First-principles data

HoCrO3 (space group Pnma) by r2SCAN+U (remark: 4f moments left out) => net moment 0.0 μB per atom
Sc₄CON₂ (space group R3̄m) by DFT-r2SCAN => net moment 0.0 μB per atom
Ta₃O₇F (space group Cmmm) by DFT-r2SCAN => net moment 0.0 μB per atom
Al2SiB2 (space group P3m1) by DFT-r2SCAN => net moment 0.0 μB per atom
MnMoO4 (space group I41/a) by r2SCAN+U => net moment 0.0 μB per atom
ZnAl₂Zr₆N₉ (space group R3m) by DFT-r2SCAN => net moment 0.0 μB per atom
NaBa₄Y₂B₈O₁₈Cl₃ (space group P4₂nm) by DFT-r2SCAN => net moment 0.0 μB per atom
Li11O6 (space group P63/mmc) by DFT-r2SCAN (remark: the magnetic order is undecided) => net moment 0.1 μB per atom
LiMg₂AlO₄ (space group Cmmm) by r2SCAN+rVV10 => net moment 0.0 μB per atom
Mg₆NbO₈ (space group Cmmm) by DFT-r2SCAN => net moment 0.0 μB per atom
LuHf₂Be₂Ge₂ (space group Immm) by DFT-r2SCAN => net moment 0.0 μB per atom
YIrSeS₂ (space group Pnma) by HSE06+D3 => net moment 0.0 μB per atom
K₂CuAl₃Te₆ (space group C2/c) by DFT-r2SCAN => net moment 0.0 μB per atom
La₃YO₆ (space group Ia3̄) by DFT-HSE06 => net moment 0.0 μB per atom
PNS (space group P212121) by r2SCAN+D4 => net moment 0.0 μB per atom
InAl₃O₆ (space group Pna2₁) by DFT-r2SCAN => net moment 0.0 μB per atom
ζ-Mn₂N (space group Pbcn) by DFT-r2SCAN => net moment 0.0 μB per atom
Ba₄Pb₃Ti₄Nb₄O₂₄ (space group R3̄m) by DFT-r2SCAN (remark: the magnetic order is undecided) => net moment 0.0 μB per atom
CdAl2SiN4 (space group Cmc21) by r2SCAN+rVV10 => net moment 0.0 μB per atom
GaAl₂Bi₂ (space group I4̄) by DFT-r2SCAN => net moment 0.0 μB per atom
NiPt₂O₆ (space group C2/c) by r2SCAN+U => net moment 0.0 μB per atom
W(TeO₃)₃ (space group P6₃) by r2SCAN+rVV10 => net moment 0.0 μB per atom
LaCo₂Ga (space group Pmma) by DFT-r2SCAN (remark: the magnetic order is undecided) => net moment 0.0 μB per atom
CdHfN₂ (space group R3̄m) by r2SCAN+rVV10 => net moment 0.0 μB per atom